When the (11-20) surface of Al2AsP (space group P3m1) (7.9 Å film) is calculated with HSE06@PBE, the calculated electronic band gap is 2.52 eV.